Q: What does r2SCAN give for GeSi₃ (P4̄m2, no. 115)?
A: The a-axis length is 3.886 Å and the lattice parameter c is 16.47 Å.

Q: What does PBEsol give for YSnF₇ (P2₁, no. 4)?
A: The a-axis length is 5.945 Å, the lattice parameter b is 5.737 Å and the lattice parameter c is 8.149 Å.